{"compound": "silicon-I", "system": "H–Ge defect pair (Hᵢ–Ge_Si), charge -1, C3v symmetry, local vibrational mode: the highest of 2, mainly a stretch of Si-H", "method": "r2SCAN", "remark": "rough, as the stretch pulls hard on its neighbours", "ν_harm [1/cm]": 1299, "harmonic frequency calculated in the 64-atom host supercell with one k-point [1/cm]": 1336, "harmonic vibrational frequency of the deuterated defect (H → D) [1/cm]": 929}